Task: estimate the DFT (r2SCAN) result for RuNiLaGe2 in I-4m2.
Answer: bulk modulus 118 GPa

Q: What does r2SCAN+rVV10 give for GaIn3P4 in I-42m?
A: The elongation of the equilibrium shape is 1, the flatness of the equilibrium shape is 1, the share of the equilibrium shape on its main form of face is 62 %, the mean surface energy of the equilibrium shape is 0.89 J/m², the formation energy of a 5 nm particle is -0.204 eV per atom and the sphericity of the equilibrium shape is 0.919.

Q: What does DFT (r2SCAN) give for the (21-31) face of Al3Y2Si in R-3m?
A: The work function is 3.4 eV.

Q: What does DFT (r2SCAN) give for Mo8VCu15O32 in P1 (remark: the magnetic order is undecided)?
A: The net moment is 0.0 μB per atom.

Task: estimate the DFT (r2SCAN) result for Pb3NiEr5 in P63/mcm.
Answer: energy of formation -0.6 eV per atom

Task: estimate the DFT (r2SCAN) result for Al8CoHo2 in P4/mmm.
Answer: volume 18 Å³ per atom

Q: What does DFT (r2SCAN) give for the (01-11) face of In2Li7 in P-3m1?
A: The work function is 3.0 eV.

Q: What does DFT (r2SCAN) give for Zr3TaO in Pm-3m?
A: The density is 8.69 g/cm³, the energy above competing phases is 109 meV/atom, the cohesive energy is 6.68 eV/atom and the states at Fermi level is 0.50 per eV per atom.

Task: estimate the DFT (r2SCAN) result for Bi4La5Te in Immm.
Answer: volume 36 Å³ per atom

Q: What does DFT (r2SCAN) give for the (0001) surface of Na2Sn2Ge2O7 in P-3?
A: The surface energy is 0.3 J/m².

Q: What does hybrid DFT (HSE06) give for YAl7N8 in Cm?
A: The net moment is 0.0 μB per atom.

Q: What does DFT (r2SCAN) give for the (113) face of CuZrSiP in P4/nmm?
A: The surface energy is 1.7 J/m².

Q: What does DFT (r2SCAN) give for Zn2SrO3 in Immm?
A: The shear modulus is 61 GPa and the Young's modulus is 158 GPa.

Task: estimate the DFT (r2SCAN) result for the (11-22) face of Pd2SrLiAs2 in P-3m1.
Answer: work function 3.7 eV

Q: What does DFT (r2SCAN) give for the (21-1) surface of In7GaO12 in C2/c?
A: The ionization potential is 6.5 eV.

Task: estimate the r2SCAN+rVV10 result for GeTe2 in P21/c.
Answer: energy of formation 0.0 eV per atom

Task: estimate the DFT (r2SCAN) result for Mn2YGeC in Cmcm.
Answer: largest atomic moment 2.50 μB, magnetisation 0.00 T, size of the spin polarisation at Fermi level 0.00 % and lead of parallel spins over the best other order -86 meV per magnetic atom

Task: estimate the r2SCAN+rVV10 result for the (110) surface of BiO2 in C2/c (atoms: as cut, against: InP).
Answer: semilocal ionisation energy 5.78 eV and semilocal electron affinity 4.42 eV

Q: What does DFT (r2SCAN) give for AlPt4Si3 in Pm?
A: The energy of formation is -0.8 eV per atom.

Q: What does DFT (r2SCAN) give for the (100) surface of Ho3Te2 in Pnma?
A: The surface energy is 0.8 J/m².

Q: What does DFT (r2SCAN) give for the (10-10) face of Bi3CuZr5 in P63/mcm?
A: The work function is 4.0 eV.

Q: What does DFT (r2SCAN) give for Fe3Ge in Pm-3m?
A: The density is 8.13 g/cm³, the energy above competing phases is -18 meV/atom, the cohesive energy is 4.54 eV/atom and the states at Fermi level is 0.35 per eV per atom.

Task: estimate the DFT (r2SCAN) result for SnMgCu2Te4 in I-4.
Answer: net moment 0.0 μB per atom

Q: What does hybrid DFT (HSE06) give for CdErCsTe3 in Cmcm (remark: 4f levels left out)?
A: The theoretical band gap is 2.3 eV.

Task: estimate the DFT (r2SCAN) result for Al7Cu5Gd in Imm2.
Answer: spin polarisation of the current, negative for the minority spin 0.00 %, lowest plasma frequency of any direction 3.54 eV, highest plasma frequency of any direction 4.72 eV, resistivity times mean free path 19.8 10⁻¹⁶ Ω m², resistivity times mean free path, along the best axis 15.1 10⁻¹⁶ Ω m² and resistivity times mean free path, along the worst axis 26.2 10⁻¹⁶ Ω m²

Q: What does hybrid DFT (HSE06) give for Mg3SeS2 in Cc?
A: The theoretical least direct gap is 4.14 eV and the theoretical band gap with spin-orbit coupling is 4.08 eV.

Task: estimate the r2SCAN+U result for V3MgO7 in Pnma (remark: the magnetic order is undecided).
Answer: largest atomic moment 0.72 μB, magnetisation 0.00 T and lead of parallel spins over the best other order 0.0 meV per magnetic atom

Task: estimate the DFT (r2SCAN) result for In15ScPb8O40 in Cm.
Answer: theoretical band gap 0.9 eV

Task: estimate the DFT (r2SCAN) result for Zr3SnO8 in P1.
Answer: hole self-trapping energy 0.67 eV, depth of the self-trapped hole's level 1.76 eV and depth of the level of a hole self-trapped on O 1.76 eV

Task: estimate the hybrid DFT (HSE06) result for PdCs2As2 in Cmcm.
Answer: theoretical band gap 1.5 eV

Task: estimate the DFT (r2SCAN) result for Nb8BC7 in Fm-3m (treated as non-magnetic).
Answer: energy of formation -0.6 eV per atom

Task: estimate the RPBE result for the (001) surface of Pd5CdS in P4/mmm (slab: large).
Answer: adsorption energy of O by RPBE 1.32 eV, adsorption energy of OH by RPBE 0.97 eV and adsorption energy of O less that of OH by RPBE 0.35 eV